Calculated properties

1. La2RhSn4 (space group Amm2): r2SCAN+rVV10 computed electronic band gap 0.00 eV